Computed values

compound & case & method & remark & result \\
\hline
amorphous In2O3 & O atom (bonded to 4 In; 3.08 Å from the defect) at an O vacancy holding two H (charge +2; as one H on metal and a hydroxyl; the missing O was bonded to 4 In; nearest metals In at 2.0 Å, In at 2.1 Å, In at 2.7 Å, In at 2.8 Å and In at 3.8 Å) & r²SCAN & such values missed their lab check; a learned potential made the glass; the sign means little, as η is near 1 & quadrupole coupling C_Q of ¹⁷O 2.93 MHz; field-gradient asymmetry η 0.98 \\
solution-phase equilibrium C2H4NO2⁻ + [Ce(C2H4NO2)(H2O)7]²⁺ ⇌ [Ce(C2H4NO2)2(H2O)5]⁺ + 2 H2O (solvent: water) & ligand, in any protonation state: glycinate & ωB97M-V/SMD//B3LYP-D4 with no outer waters & this method missed its lab check; the method's mean absolute error on like measurements is 8.1 log units & log10 of the binding constant at 25 °C 8.0; standard Gibbs energy of reaction at 25 °C -45.8 kJ/mol \\